DFT results

[scalar-relativistic r2SCAN] lithium–chromium neutral-atom pair in isolation, minimum-energy electronic state among those found: energy of the HOMO with the atoms 0.07 Å apart = -4.02 eV, energy of the HOMO with the atoms 0.1 Å apart = -4.37 eV, energy of the HOMO with the atoms 0.125 Å apart = -3.69 eV, energy of the HOMO with the atoms 0.15 Å apart = -3.18 eV, energy of the HOMO with the atoms 0.2 Å apart = -2.70 eV, energy of the HOMO with the atoms 0.25 Å apart = -2.53 eV
[scalar-relativistic r2SCAN] aluminum–iridium neutral-atom pair in isolation, minimum-energy electronic state among those found: energy of the HOMO with the atoms 0.6 Å apart = -5.08 eV, energy of the HOMO with the atoms 0.7 Å apart = -5.21 eV, energy of the HOMO with the atoms 0.8 Å apart = -4.73 eV, energy of the HOMO with the atoms 0.9 Å apart = -4.11 eV, energy of the HOMO with the atoms 1 Å apart = -3.95 eV, energy of the HOMO with the atoms 1.1 Å apart = -3.65 eV
[scalar-relativistic r2SCAN] an isolated pair of neutral Fe and Ni atoms, lowest electronic state found: energy of the HOMO with the atoms 2 Å apart = -2.99 eV
[scalar-relativistic r2SCAN] chromium–barium neutral-atom pair in isolation, minimum-energy electronic state among those found: energy of the HOMO with the atoms 0.7 Å apart = -4.39 eV, energy of the HOMO with the atoms 0.8 Å apart = -3.97 eV, energy of the HOMO with the atoms 0.9 Å apart = -4.11 eV, energy of the HOMO with the atoms 1 Å apart = -4.92 eV, energy of the HOMO with the atoms 1.1 Å apart = -4.17 eV, energy of the HOMO with the atoms 1.2 Å apart = -4.05 eV